Calculated properties

Mg₂CrTaN₄ (space group P2/m) by DFT (r2SCAN) → sizes of spin moments (with spin-orbit coupling, Cr) 2.35 μB
SrRh₂Sn₂ (space group P4/nmm) by DFT (r2SCAN) → electrons per atom (filled shells, Rh 4d) 8.6, band centre from the Fermi level (filled shells, Rh 4d) -2.39 eV, electrons per atom (filled shells, Sn 5s) 1.4, band centre from the Fermi level (filled shells, Sn 5s) -7.83 eV, electrons per atom (filled shells, Sn 5p) 2.8, band centre from the Fermi level (filled shells, Sn 5p) -3.07 eV